First-principles data

Task: estimate the ωB97M-V//ωB97X-D3(BJ) result for gaseous AsCl(NEt2) (name: chloro(diethylamido)arsenic) (remark: not checked against measurements).
Answer: AEA 1.43 eV

Q: What does PBE0-D3(BJ)//ωB97X-D3(BJ) give for gaseous CF3COOH (name: trifluoroacetic acid) (remark: this method's mean absolute error is over its lab check's limit; the ion is at best metastable)?
A: The AEA is 0.02 eV.

Q: What does ωB97M-V//ωB97X-D3(BJ) give for gaseous GeH2(NiPr2) (name: (diisopropylamido)dihydridogermanium) (remark: not checked against measurements)?
A: The AEA is 1.53 eV.

Task: estimate the r2SCAN-D4//ωB97X-D3(BJ) result for gaseous CH2SiMe3 (name: trimethylsilylmethyl radical) (remark: this method's mean absolute error is over its lab check's limit).
Answer: AEA 0.68 eV

Q: What does ωB97M-V//ωB97X-D3(BJ) give for gaseous Ni(C2Me2)(CO) (name: (2-butyne)(carbonyl)nickel) (remark: not checked against measurements)?
A: The AEA is 0.42 eV.

Task: estimate the ωB97M-V//ωB97X-D3(BJ) result for gaseous Fe(SiH3)(CO) (name: carbonyl(silyl)iron) (remark: not checked against measurements; spin-contaminated).
Answer: AEA 1.17 eV

Q: What does ωB97M-V//ωB97X-D3(BJ) give for gaseous TaF3(OiPr) (name: trifluoro(isopropoxo)tantalum) (remark: not checked against measurements)?
A: The AEA is 1.48 eV.

Q: What does ωB97M-V//ωB97X-D3(BJ) give for gaseous MoH(CO) (name: carbonylhydridomolybdenum) (remark: not checked against measurements; a ground state's spin is unsure)?
A: The AEA is 0.92 eV and the VDE (anion) is 1.26 eV.

Q: What does r2SCAN-D4//ωB97X-D3(BJ) give for gaseous ReCl3 (name: rhenium trichloride) (remark: not checked against measurements; a ground state's spin is unsure; the ion may have a lower form)?
A: The AEA is 2.27 eV and the VDE (anion) is 2.90 eV.

Q: What does CCSD(T)//ωB97X-D3(BJ) give for gaseous Nb(SH) (name: (sulfanyl)niobium) (remark: not checked against measurements; a ground state's spin is unsure; spin-contaminated)?
A: The AEA is 1.05 eV and the VDE (anion) is 1.07 eV.

Q: What does ωB97M-V//ωB97X-D3(BJ) give for gaseous YH(OH) (name: hydrido(hydroxo)yttrium) (remark: not checked against measurements)?
A: The AEA is 0.77 eV.

Q: What does ωB97M-V//ωB97X-D3(BJ) give for gaseous C6H4I (SMILES Ic1[c]cccc1) (remark: not checked against measurements)?
A: The AEA is 1.85 eV.

Task: estimate the r2SCAN-D4//ωB97X-D3(BJ) result for gaseous Ir(Me-amd)(cod) (name: (1,5-cyclooctadiene)(N,N'-dimethylacetamidinato)iridium) (remark: not checked against measurements; more diffuse functions might bind the anion more; the ion is at best metastable; a dipole-bound anion wouldn't show in this basis).
Answer: AEA -0.09 eV

Q: What does r2SCAN-D4//ωB97X-D3(BJ) give for gaseous ZnEt(vinyl) (name: ethyl(vinyl)zinc) (remark: not checked against measurements; the ion is at best metastable)?
A: The AEA is -0.27 eV and the VDE (anion) is 0.38 eV.

Task: estimate the B2GP-PLYP-D3(BJ)//ωB97X-D3(BJ) result for gaseous B(SH)3 (name: tris(sulfanyl)borane) (remark: not checked against measurements; the ion is at best metastable).
Answer: AEA -0.15 eV and VDE (anion) 0.90 eV

Task: estimate the CCSD(T)//ωB97X-D3(BJ) result for gaseous SiCpF (name: (cyclopentadienyl)fluorosilicon) (remark: not checked against measurements; the ion is at best metastable).
Answer: adiabatic electron affinity (anion optimises to a rearranged structure) 0.13 eV and VDE of the rearranged anion 0.88 eV

Q: What does CCSD(T)//ωB97X-D3(BJ) give for gaseous pyridazine (remark: more diffuse functions might bind the anion more; the ion is at best metastable; a dipole-bound anion wouldn't show in this basis)?
A: The AEA is -0.07 eV.

Q: What does CCSD(T)//ωB97X-D3(BJ) give for gaseous EtSH (name: ethanethiol) (remark: not checked against measurements; the ion is at best metastable)?
A: The AEA (anion consists of loosely bound fragments) is -0.67 eV and the vertical detachment energy (VDE) of the anion as a loosely bound fragment complex is 2.43 eV.

Task: estimate the CCSD(T)//ωB97X-D3(BJ) result for gaseous MgHEt (name: ethylhydridomagnesium) (remark: not checked against measurements; the ion is at best metastable).
Answer: AEA 0.12 eV and VDE (anion) 0.54 eV

Q: What does ωB97M-V//ωB97X-D3(BJ) give for gaseous Zr(NHMe)3 (name: tris(methylamido)zirconium) (remark: not checked against measurements)?
A: The AEA is 0.10 eV.

Task: estimate the B2GP-PLYP-D3(BJ)//ωB97X-D3(BJ) result for gaseous tBu-amd (name: the neutral radical of the N,N'-di-tert-butylacetamidinato ligand).
Answer: AEA 2.07 eV

Task: estimate the PBE0-D3(BJ)//ωB97X-D3(BJ) result for gaseous PhPO3H2 (name: phenylphosphonic acid) (remark: not checked against measurements; the ion is at best metastable).
Answer: AEA 0.03 eV and VDE (anion) 0.42 eV

Q: What does ωB97M-V//ωB97X-D3(BJ) give for gaseous ZnMe(OMe2) (name: (dimethyl ether)(methyl)zinc) (remark: not checked against measurements)?
A: The AEA (anion consists of loosely bound fragments) is 0.81 eV.

Q: What does PBE0-D3(BJ)//ωB97X-D3(BJ) give for gaseous SeH(tBu) (name: (tert-butyl)hydridoselenium) (remark: not checked against measurements; the ion is at best metastable)?
A: The AEA (anion consists of loosely bound fragments) is -0.07 eV and the vertical detachment energy (VDE) of the anion as a loosely bound fragment complex is 2.18 eV.